Calculated properties

crystal & symmetry & theory & wavelength of the dip in reflectivity [nm] & reflectance R(λ_dip) [%] \\
\hline
YCu4Al8 & I4/mmm & DFT (r2SCAN) & 660 & 63 \\
Bi2 Sr1 Zn1 & Pnma, no. 62 & r2SCAN+rVV10 & 630 & 39 \\
LaMg2Au4Al & R-3m & DFT (r2SCAN) & 540 & 62 \\
Al1 Ca4 Zn3 & R-3m, no. 166 & DFT (r2SCAN) & 630 & 47 \\
Al1 Cr4 Ti1 & F-43m, no. 216 & DFT (r2SCAN) & 430 & 55 \\
C2 La3 N3 Rh2 & I4/mmm, no. 139 & DFT (r2SCAN) & 730 & 26 \\
Ac1 F8 Pd2 & Immm, no. 71 & DFT (r2SCAN) & 510 & 20 \\
C1 Co1 Si1 Th1 & P4/nmm, no. 129 & DFT (r2SCAN) & 540 & 37 \\